Simulation summary

Formula  Symmetry  Case  Theory  Binding energy of one added C atom [eV]  Volume that one added C atom takes up [Å³]  Change of the cell's net moment with one C atom added [μB]
Mg2Pt6B  P4/mmm  interstitial C  r²SCAN  -0.85  11.5  0.00